HSE06@PBE predicts that Al₃As₂Sb (space group I4̄m2, no. 119) (+0.75% uniaxial strain along [001]) has a calculated energy gap of 1.79 eV.
HSE06@PBE gives Mg₃CdO₄ (space group P3m1, no. 156) (+5.4% shear strain between [0001] and [11-20]) a calculated energy gap of 2.56 eV.
DFT (PBEsol) gives InAuPdPt (space group Pmm2, no. 25) (+0.5% biaxial strain in the (001) plane) a calculated energy gap of 0.00 eV.
DFT (PBEsol) predicts that Sn₂TiSiO₈ (space group P3m1, no. 156) (at 3 GPa) has a calculated energy gap of 3.29 eV.